{"compound": "KGdSeS", "space_group": "P2/m, no. 10", "method": "r2SCAN", "remark": "doubtful", "conduction-band effective mass [mₑ]": 0.52}
{"compound": "MoPdSe4", "space_group": "P21/c, no. 14", "method": "PBEsol", "computed bandgap [eV]": 0.00}
{"compound": "cubic perovskite TlMnCl3", "space_group": "Pm-3m", "method": "HSE06", "magnetization M [μB per atom]": 0.00}
{"compound": "In4GaAlAs6", "space_group": "Cm, no. 8", "system": "(001) biaxial strain, ε = -1.6%", "method": "r2SCAN", "computed bandgap [eV]": 0.50}
{"compound": "Fe3N2", "space_group": "I4/mmm", "system": "spins ferromagnetic", "method": "PBEsol+SOC", "magnetization M [μB per atom]": 1.41}
{"compound": "γ-titanium aluminide", "space_group": "P4/mmm, no. 123", "method": "PBEsol", "N(E) within ~0.2 eV of EF [states/eV per atom]": 0.928, "mean magnitude of the group velocity on the Fermi surface [10⁵ m/s]": 3.607}
{"compound": "SmAuGe", "space_group": "Cmc21", "method": "PET-OMat-S (machine-learned potential)", "formation energy [eV per atom]": -0.85}
{"compound": "MnPt4CoNi3", "space_group": "Imm2", "system": "+3% biaxial strain in the (001) plane", "method": "HSE06", "N(E) within ~0.2 eV of EF [states/eV per atom]": 0.405, "spin polarization P close to the Fermi level [%]": -22.34, "largest local magnetic moment (spin contribution) [μB]": 4.196}